Computed values

crystal, space group, case, measured, method, incompressibility [GPa]
rhombohedral Ba₂NCl, #166, -, -, PBEsol, 46
tetragonal WSiAs, #129, -, -, PBE, 169
cubic Cs₃RbH₄, #221, -, -, PBEsol, 11
cubic calcium bromide, #225, -, -, PBEsol, 36
B2 TiRu, #221, -, -, SevenNet-0 (machine-learned potential), 212
beta-cobalt aluminide, -, -, bulk modulus 162 GPa (CsCl type), PBEsol, 194
antiperovskite Lu3InN, Pm-3m, -, -, PBEsol, 104
hcp cadmium, -, at 1 gigapascals, Cd (P63/mmc) at ambient pressure: bulk modulus 47 GPa, PBEsol, 62